{"compound": "(0001) surface of β-Si3N4 terminated by NH2 (6.0 nm⁻²) and NH (6.0 nm⁻²)", "system": "etch step (*N)SiF3 + HCl(g) + NH3(g) → *NH + NH3(g) + SiClF3(g) (HCl breaking the last Si-N back bond, with NH3 as the proton's relay; once the site has reacted with 2 HF), in-plane cell area of 1.50 nm²", "method": "r²SCAN+rVV10", "highest occupied level of the slab (before the step, relative to vacuum) [eV]": -4.72, "lowest unoccupied level of the slab (before the step, relative to vacuum) [eV]": -0.74, "highest occupied level of the slab (after the step, with any gaseous product gone, relative to vacuum) [eV]": -4.27, "lowest unoccupied level of the slab (after the step, with any gaseous product gone, relative to vacuum) [eV]": -0.55}
{"compound": "(101)-oriented alpha-cristobalite SiO2 with a silanol number of 4.9 OH/nm2 (all single silanols)", "system": "reaction Ge-O-H* + LaCp3 → Ge-O-La(C5H5)2* + CpH (next cycle's ligand exchange; following O-H* + GeCl4 → O-GeCl3* + HCl and then O-GeCl3* + H2O → O-GeCl2(OH)* + HCl and then O-GeCl2(OH)* + H2O → O-GeCl(OH)2* + HCl and then O-GeCl(OH)2* + H2O → O-Ge(OH)3* + HCl; the grafted Ge is bonded to one O of the surface), simulation cell of area 1.63 nm²", "method": "r²SCAN+rVV10", "highest occupied level of the slab (before the step, relative to vacuum) [eV]": -8.07, "lowest unoccupied level of the slab (before the step, relative to vacuum) [eV]": -1.61, "change in the cell's outward dipole (at the transition state, from the surface before the step) [e Å]": 0.63}
{"compound": "hydrogen-passivated Si0.5Ge0.5(100)-2×1 surface with a single H bonded to every dimer atom", "system": "etch step (*Ge)(*Si)(*SiH)GeH + HCl(g) → (*Ge)(*Si)GeHCl + *SiH2 (HCl breaking the Ge-Si dimer bond), Ge site, starting neighbours H 1.54 Å, Si 2.40 Å, Si 2.46 Å, Ge 2.44 Å, the 2.46 Å bond breaks, 1.22 nm² surface cell", "method": "r²SCAN+rVV10", "remark": "its k-points omit Γ, so the gap may be too wide; one random arrangement of the alloy", "highest occupied level of the slab (before the step, relative to vacuum) [eV]": -5.06, "lowest unoccupied level of the slab (before the step, relative to vacuum) [eV]": -3.38}
{"compound": "silicon (111) with a full monolayer of OH, one on each top-layer atom", "system": "etch step (*Si)3Si(OH) + H2O(g) + H2O(g) → (*Si)2Si(OH)2 + *SiH + H2O(g) (H2O breaking the Si-Si back bond, with a second H2O as the proton's relay), in-plane cell area of 1.15 nm²", "method": "r²SCAN+rVV10", "remark": "its k-points omit Γ, so the gap may be too wide", "highest occupied level of the slab (before the step, relative to vacuum) [eV]": -4.56, "lowest unoccupied level of the slab (before the step, relative to vacuum) [eV]": -3.26, "highest occupied level of the slab (after the step, with any gaseous product gone, relative to vacuum) [eV]": -4.79, "lowest unoccupied level of the slab (after the step, with any gaseous product gone, relative to vacuum) [eV]": -3.50}
{"compound": "bare HfO2(-111) in the monoclinic phase", "system": "reaction InMe3 → InMe2* + Me* (dissociative adsorption), simulation cell of area 1.31 nm²", "method": "r²SCAN+rVV10", "highest occupied level of the slab (before the step, relative to vacuum) [eV]": -6.86, "lowest unoccupied level of the slab (before the step, relative to vacuum) [eV]": -2.34, "change in the cell's outward dipole (with the products adsorbed, from the surface before the step) [e Å]": 0.09}
{"compound": "Ge(100)-2×1 with the dangling bond of every dimer atom saturated by one Br", "system": "etch step (*Ge)2(*GeBr)GeBr + H(g) → (*Ge)(*GeBr)GeHBr + *Ge• (H• breaking the Ge-Ge back bond), in-plane cell area of 1.28 nm²", "method": "r²SCAN+rVV10", "remark": "its k-points omit Γ, so the gap may be too wide", "highest occupied level of the slab (before the step, relative to vacuum) [eV]": -6.04, "lowest unoccupied level of the slab (before the step, relative to vacuum) [eV]": -4.78}
{"compound": "ZrO2(-111) (monoclinic, clean surface)", "system": "etch step F2(g) → F (on 1 O and 1 Zr) + F (on 1 Zr), with the surface's Zr-O parted (F2 breaking its F-F bond), in-plane cell area of 1.33 nm²", "method": "r²SCAN+rVV10", "highest occupied level of the slab (before the step, relative to vacuum) [eV]": -6.88, "lowest unoccupied level of the slab (before the step, relative to vacuum) [eV]": -2.72, "change in the cell's outward dipole (with the products adsorbed, from the surface before the step) [e Å]": -0.34}